Computed values

The initial uptake of (ethylcyclopentadienyl)(pyrrolyl)ruthenium with no inhibitor on clean Mo(110) vs. amorphous SiO₂ with 4.1 OH/nm² (precursor partial pressure 10 Pa) was studied in transition-state theory on rev-vdW-DF2//r2SCAN+rVV10 (no better than guessing on published processes) (remark: this method missed its lab check on sticking probabilities; first steps on ideal surfaces, not a film's selectivity; one patch of a glass that a learned potential made; the slab has a lower form; this approach missed its lab check on selectivity; uptake on Mo(110) may be too high; uptake on SiO2 is rough), where its log10[uptake rate on Mo(110) / uptake rate on SiO₂] at 250 °C equals 5.6 and its log10[uptake rate on Mo(110) / uptake rate on SiO₂] at 350 °C equals 4.8.
Within r2SCAN ΔSCF, an In atom (neighbours O at 2.01, 2.02, 2.10 and 2.24 Å; nearest metal Zn at 3.09 Å; 2.17 Å from the defect) at an O vacancy (charge +2; the missing O was bonded to 2 In and 1 Ga; nearest metals In at 2.2 Å, Ga at 2.3 Å, In at 2.4 Å, In at 3.3 Å and Ga at 3.6 Å) in a-InGaZnO₄ (low density, 5.53 g/cc) (remark: not checked against measurements; a learned potential made the glass; without the cell's charged background, about 0.2 eV higher per unit of positive charge) is found to have an In 3d core-level binding energy shift relative to the In average in the defect-free film of 0.85 eV.
MoCl5 adsorbed on a full inhibitor layer of (dimethylamino)trimethylsilane (bound by SiMe3(NMe2) + H* → SiC3H9* + C2H7N; 2.8 per nm²) on amorphous SiO2 with 4.1 OH per nm² (1.45 nm² cell, gas at 10 Pa) was studied in transition-state theory on HSE06-D3(BJ)//r2SCAN+rVV10 (remark: not checked against measurements; one patch of a glass that a learned potential made; the slab has a lower form; with estimated vibrations), where its log10 θeq of the intact molecule at 400 °C, neglecting reactions equals -8.1.
Within optB86b-vdW, multilayer MoSe₂ with 8 layers in the AbA-BcB-CaC-AbA-BcB-CaC-AbA-BcB configuration (site order: bottom to top, uppercase = anion) (remark: not checked against measurements) is found to have a calculated energy band gap of 0.73 eV.
Within RPBE on rescaled rev-vdW-DF2 geometries, Br in place of one Si atom 5.3 Å below the Si-terminated ZrSi2(021) surface (axes c < a < b) (remark: the same calculation in rev-vdW-DF2 missed its lab check on pure metals) is found to have a substitutional formation energy E_f (μ_Br from gaseous HBr minus 1/2 H₂, μ_Si from bulk solid Si) of 2.31 eV.
Within HSE06-D3(BJ)//r2SCAN+rVV10, the reaction PH2* + H* → PH* + H2(g) (elimination from an adsorbed fragment; the group's H leaves with the other site's H) at two neighbouring rebonded atoms at a step's foot (Si-PH2 and Si-H) on otherwise H-covered Si(001)-2×1 with rebonded SB steps (4.73 nm² cell) (remark: not checked against measurements; the saddle may be that of another motion) is found to have an activation energy of 2.43 eV.
Within DFT-r2SCAN, one N atom replacing one O atom in amorphous Ga-Zn oxide (Ga:Zn atomic ratio 1:2) (charge 0, with N bonded to Ga at 1.88 Å, Ga at 1.90 Å, Zn at 2.00 Å, Zn at 2.41 Å) (remark: a learned potential made the glass) is found to have an atoms-in-molecules (AIM) charge on that nitrogen atom of -1.22 e.
A Zn atom (bonded to 4 O; 3.64 Å from the defect) at an O vacancy (charge +2; the missing O was bonded to 1 In, 1 Ga and 2 Zn; nearest metals Zn at 2.3 Å, In at 2.7 Å, Zn at 2.7 Å, Ga at 2.9 Å and Ga at 3.3 Å) in a-InGaZnO (In:Ga:Zn = 3:1:2) was studied in LAK on r2SCAN geometries (remark: such values missed their lab check; a learned potential made the glass), where its zinc-67 quadrupolar coupling C_Q equals -18.7 MHz.
Li on Cu's site at the extrinsic stacking fault on (111) in cubic Cu (space group Fm3̄m) was studied in PBEsol on r2SCAN geometries (remark: not checked against measurements), where its E_seg at the site nearest the fault plane, negative for binding equals -0.003 eV and its segregation energy at the lowest-energy site near the fault (negative = bound) equals -0.013 eV.
the gas-phase dissociation BH2(NHMe)⁺ → BH2⁺ + NHMe was studied in ωB97M-V//ωB97X-D3(BJ) (remark: not checked against measurements), where its energy of dissociation at 0 K equals 4.34 eV.
A C atom (in CH3; bonded to 3 H, and to 3 Co of the surface; one of 2 alike) of reacted AlMe3 (split into CH3Al (on Co) and 2 × CH3 (on Co)) on bare Co(0001) (coverage 1.19 per nm²) was studied in PBEsol ΔSCF on r2SCAN+rVV10 geometries (remark: its lab check passed, but had no case like this; other products may be lower), where its binding energy Eb of the carbon 1s level with respect to the Fermi energy after calibration to one experimental line equals 284.01 eV.
Within DFT-r2SCAN, Ru on Al's site in alpha-Al2O3 (space group R-3c) (net spin 2 μB at charge -3 and 1 μB at charge -4, in a metastable form at charge -3) (remark: one charge is never the lowest (negative U); an unsure charge correction; one vibration describes it poorly; such values missed their lab check) is found to have a dimensionless Huang–Rhys coupling constant S for the defect relaxing in charge state -3 from its charge -4 geometry of 65, an effective phonon energy at charge -3, -3/-4 configuration coordinate of 40 meV, an effective phonon energy at charge -4, -3/-4 configuration coordinate of 47 meV and a PL FWHM (0 K, hole capture, initial charge -4) of 0.55 eV.
the reaction BF₃(OH₂)(g) + e⁻ → BF₃⁺(g) + H₂O(g) + 2e⁻ was studied in r2SCAN-D4//ωB97X-D3(BJ) (remark: not checked against measurements), where its thermochemical threshold at 0 K equals 15.16 eV.
Pd13Ga5 (space group C2/m) (r2SCAN structure, axes b < c < a) was studied in LAK + Boltzmann transport with a constant mean free path (remark: the same calculation in r2SCAN missed its lab check), where its direction-averaged initial slope dρ_H/dB of the ordinary Hall resistivity at 295 K (negative if electron-like) equals -1.53 ×10⁻¹⁰ m³/C.
a single gas-phase pair of neutral C and Nb atoms (in the lowest electronic state located) was studied in scalar-relativistic r2SCAN, where its energy of the highest occupied orbital at an internuclear distance of 0.4 Å equals -3.91 eV, its energy of the highest occupied orbital at an internuclear distance of 0.45 Å equals -3.61 eV, its energy of the highest occupied orbital at an internuclear distance of 0.5 Å equals -3.42 eV, its energy of the highest occupied orbital at an internuclear distance of 0.6 Å equals -3.27 eV, its energy of the highest occupied orbital at an internuclear distance of 0.7 Å equals -3.31 eV and its energy of the highest occupied orbital at an internuclear distance of 0.8 Å equals -3.28 eV.
the cleavage of the Si–N bond in the silicon nitride model cluster Si(NH₂)₃-NHSiH₃ by aqueous OH⁻ in the presence of N(CH₃)₄⁺ (3 additional explicit water molecules, 1 M preassociated etchant, associative pathway) was studied in PBE0-D3(BJ)/SMD//B3LYP-D4 (remark: this method missed its lab check), where its Gibbs free energy of the fourth intermediate (adduct) relative to the separated reactants at 25 °C equals 53.5 kJ/mol, its Gibbs free energy of the fifth transition state (Si–N bond cleavage) relative to the separated reactants at 25 °C equals 64.0 kJ/mol and its Gibbs free energy of the product complex relative to the separated reactants at 25 °C equals -24.9 kJ/mol.
Within DFT-r2SCAN, a C dangling bond back-bonded to three Si atoms near the interface of SiO₂ on the polar faces of 4H-SiC (model 3) (0.8 Å into the 4H-SiC from interface 2, the C face, (000-1), of 4H-SiC against SiO2, total charge 0, reaction: C• + H2 → C-H + H) (remark: one path at one site in one model; only H's modes are counted; the same calculation in HSE06 missed its lab check) is found to have a zero-point vibrational energy (ZPVE) correction to the forward barrier height, with H of -0.119 eV, a ZPE(TS) − ZPE(initial state), D isotope of -0.084 eV, a ΔZPE of the reverse barrier with hydrogen of -0.082 eV, a ZPE(transition state) − ZPE(final state) for deuterium of -0.058 eV, a ΔE_ZPE (reaction, H) of -0.036 eV and a change in reaction energy due to zero-point energy, deuterated of -0.026 eV.
Within transition-state theory on rev-vdW-DF2//r2SCAN+rVV10 (no better than guessing on published processes), the initial uptake of tetrakis(tert-butoxo)hafnium after the inhibitor pyridine (100 Pa; a layer with a one-molecule gap in each cell wherever it stays) on clean Cu(111) vs. amorphous HfO₂ with 6.7 OH/nm² (precursor partial pressure 10 Pa) (remark: this method missed its lab check on sticking probabilities; first steps on ideal surfaces, not a film's selectivity; one patch of a glass that a learned potential made; the limits are for a further step that takes 1 s or no time; this approach missed its lab check on selectivity; uptake on Cu(111) is rough) is found to have a lower limit of log_10[R_uptake(Cu(111))/R_uptake(HfO₂)] at 250 °C of -7.8, a lower limit of log_10[R_uptake(Cu(111))/R_uptake(HfO₂)] at 350 °C of -9.4, an upper bound for the uptake rate on Cu(111) relative to that on HfO₂, as log10, at 250 °C of -4.9 and an upper bound for the uptake rate on Cu(111) relative to that on HfO₂, as log10, at 350 °C of -5.1.
Within DFT-HSE06, model 2 of the a-SiO₂/a-InGaZnO₄ interface with a nearby O vacancy and added S (at a depth of 2.3 Å in amorphous InGaZnO₄ from interface 1) (remark: one site in one model; a metastable level; the glass itself may hold the carrier; this method missed its lab check) is found to have a +1/0 CTL referenced to the VBM of amorphous InGaZnO₄ of 0.35 eV.
Hydrogen at the oxygen position in monoclinic WO₃ (space group P2₁/c) (4e position, CN = 2 (W), average neighbour distance 1.91 Å) was studied in DFT-r2SCAN, where its QTAIM charge of the H atom with the defect in the +1 charge state equals -0.48 e.
Within optB88-vdW//rev-vdW-DF2, MoCl* dissociation to Mo* and Cl* on the Mo(111) surface (remark: this method puts whole depositions too far uphill) is found to have a reaction energy with each species adsorbed separately of 0.14 eV.
gaseous Al(EtCp)Me (name: (ethylcyclopentadienyl)(methyl)aluminium) was studied in r2SCAN-D4//ωB97X-D3(BJ) (remark: not checked against measurements), where its vertical ionization energy equals 6.07 eV, its IP_ad equals 4.98 eV, its electron affinity (vertical) equals 0.13 eV, its AEA with rearrangement upon electron attachment equals 0.84 eV and its VDE of the anion after isomerisation equals 1.75 eV.
Within ωB97M-V//ωB97X-D3(BJ), the gas-phase electron-impact dissociative ionization SF₂ + e⁻ → F⁺ + SF + 2e⁻ (remark: not checked against measurements) is found to have a thermochemical threshold at 0 K of 21.32 eV.
Tricarbonyl(trimethylenemethane)ruthenium adsorbed on a full inhibitor layer of methanesulfonic acid (bound by MeSO3H + NH2* → CH3SO3* + NH3; 3.4 per nm²), less one molecule per cell, on amorphous Si3N4 with 4.3 NH2 and 4.3 NH per nm² (1.16 nm² cell) was studied in rev-vdW-DF2//r2SCAN+rVV10 (remark: not checked against measurements; one patch of a glass that a learned potential made; the slab has a lower form), where its non-dissociative adsorption energy (negative if bound) equals -0.58 eV.
Within RPBE on r2SCAN+rVV10 geometries, a T-phase (P4mm) BaTiO₃ (001) layer between two grounded Pt (001) contacts (thickness 16 cation planes, terminated by TiO₂ at the lower and BaO at the upper interface, face-centered cubic platinum strained to match the film, abrupt junctions, single domain, P spontaneously reversed to point to the top electrode) (remark: the same calculation in HSE06 missed its lab check) is found to have an n-type Schottky barrier with polarisation pointing away from the interface of 0.33 eV, an EC − EF at the interface that the polarisation points towards of 0.90 eV, a hole barrier Φh at the interface with negative bound polarization charge of 1.60 eV and a hole barrier height for polarization directed toward the interface of 1.02 eV.
Within RPBE//rev-vdW-DF2, the reaction Ta(CH3NCH2)(N(CH3)2)* → Ta(N(CH3)2)* + CH3NCH2* on Si-terminated TaSi2(10-12) (remark: the saddle has no imaginary mode on a rigid slab; the barrier may be too low, as DFT didn't follow the whole path) is found to have a transition-state energy relative to the adsorbed reactant of 1.05 eV.
orthorhombic BaRhIn₂ (space group Cmcm) (after r2SCAN structural relaxation, unit cell with a < c < b) was studied in LAK, where its ballistic conductance per unit area across the (111) plane equals 0.400 ×10¹⁵ S/m².
gaseous Ti(NH2)(NMe2)⁻ (doublet, anion of: amido(dimethylamido)titanium) was studied in PBE0-D3(BJ)//ωB97X-D3(BJ), where its electronic spin-state splitting E_quartet − E_doublet equals 0.28 eV.
Within HSE06 on r2SCAN geometries, bulk Si (Fd-3m) containing Sb_Si defects at a site fraction of 1.85% (9.2×10²⁰ cm⁻³) (periodic neutral impurities, r2SCAN lattice of the undoped host, spin-orbit coupling neglected) (remark: not checked against measurements) is found to have a v_doped/v_undoped (band velocity at the Fermi surface, supercell folding corrected) of 1.01, a fraction of spectral weight remaining in the unfolded band at the Fermi surface (FS) of 98 %, a Sb band character at EF of 5.3 % and a site-projected band weight at the Fermi surface (replaced atom, before doping) of 1.9 %.
a single gas-phase pair of neutral B and Kr atoms (lowest electronic state found, relative to the separated-atom limit) was studied in scalar-relativistic ωB97M-V (remark: not checked against measurements), where its interaction potential at an internuclear distance of 1.5 Å equals 5.868 eV, its interaction potential at an internuclear distance of 1.6 Å equals 4.145 eV, its interaction potential at an internuclear distance of 1.8 Å equals 2.201 eV, its interaction potential at an internuclear distance of 2 Å equals 1.218 eV, its interaction potential at an internuclear distance of 2.2 Å equals 0.669 eV and its interaction potential at an internuclear distance of 2.4 Å equals 0.350 eV.
A pair made of a hydrogen interstitial defect and fluorine at the oxygen position in polar orthorhombic HfO₂ (space group Pca2₁) (minimum-energy configuration at every charge state) was studied in DFT-HSE06 (remark: not checked against measurements), where its (0/-2) charge transition level above the VBM at -1.5% hydrostatic volume change equals 5.396 eV, its (0/-2) charge transition level above the VBM at +1.5% hydrostatic volume change equals 5.312 eV, its ε(0/-2) − E_VBM at +2% biaxial (001) strain equals 5.324 eV, its defect level E(0/-2) − Ev, uniaxially stressed along [100] to -1% strain equals 5.337 eV and its defect level E(0/-2) − Ev, uniaxially stressed along [100] to +1% strain equals 5.362 eV.
Within CCSD(T) with measured sublimation enthalpies and rev-vdW-DF2's formation energy of the solid, the reaction 1/2 [RhCl(CO)2]2(g) + 4 SiH2Cl2(g) → RhSi(s) + 3 SiHCl3(g) + 2 CO(g) + 5/2 H2(g) is found to have an enthalpy of reaction at 298 K of -1.91 eV.